Computed values

barium calcium phosphide (Ba2CaP2) [P2_1/c], n-type conduction; r²SCAN + SOC; S (600 K, doping 1e+18 cm⁻³): -638 uV/K; S (600 K, doping 1e+19 cm⁻³): -440 uV/K; S (600 K, doping 1e+20 cm⁻³): -244 uV/K; S (600 K, doping 1e+21 cm⁻³): -76 uV/K
yttrium nickel bromide (Y6NiBr10) [P-1]; HSE06 + SOC; Seebeck coefficient at zero doping and T = 600 K: -353 uV/K; Seebeck coefficient at zero doping and T = 900 K: -319 uV/K
intermetallic CaNiGa2 [Cmcm]; r²SCAN; median phonon energy weighted by contribution to the resistivity at 77 K: 13 meV
KAgF4 (potassium tetrafluoroargentate) [I4/mcm]; r²SCAN (remark: without LO-TO splitting); ω_max(Γ): 589 cm^-1